At the HSE06 ΔSCF on r2SCAN+rVV10 geometries level, a surface Cu atom (bonded to O, and to O of the adsorbate; 0.6 Å below the adsorbate-free surface's top heavy atom; one of 2 alike) beside reacted hexafluoroacetylacetone (enol) (split into C5HF6O2 (on Cu) and H (on O)) on bare Cu<sub>2</sub>O (111) substrate (adsorbate coverage of 0.81 per nm²) (remark: its lab check passed, but had no case like this; another termination may be more stable; the surface is metastable, as it has a lower form; includes a rearrangement of the slab; other products may be lower; less sure for a transition metal in a compound) shows a copper 2p3/2 core-electron binding energy shift (ΔCEBE) from the same level in the substrate of 0.30 eV.